Computed values

Calculations on Ti3W3Ru7 in R3m (+2.4% biaxial strain in the (0001) plane) with PBEsol yield a length of lattice vector a of 5.135 Å, a c-axis lattice parameter of 25.88 Å, a ρ_calc of 11.82 g/cc, a mean NN distance of 2.577 Å, a shortest bond length from W to its first coordination sphere of 2.596 Å and a longest W bond length in the first coordination shell of 3.243 Å.
Calculations on LaAgSeTe in P2_1/c with SevenNet-0+D3(BJ) (machine-learned potential) yield a ΔHf of -1.3 eV per atom.
Experiment gives Al2O3 (R-3c) a band gap of 8.8 eV (α, direct). Calculations on α-Al2O3 in R-3c with PBE0 yield a calculated VBM–CBM gap of 8.7 eV.
Calculations on Cr2AlAs in P2_1 ((100) biaxial strain, ε = +3%) with PBEsol yield a length of lattice vector a of 4.564 Å, a lattice parameter b of 4.856 Å, a c-axis lattice parameter of 4.893 Å, a ρ_calc of 6.311 g/cc, a mean NN distance of 2.405 Å and a shortest bond length from Al to its first coordination sphere of 2.501 Å.